## hexagonal IrSr3N3 (0001) surface (No. 176), 13.1-Å-thick slab
r2SCAN meta-GGA results
vacuum work function: 2.87 eV

## Ni6PdFe2, (001)-oriented film, around 7 Å in thickness, indices relative to the ordered structure's axes
r2SCAN meta-GGA results
vacuum work function: 4.33 eV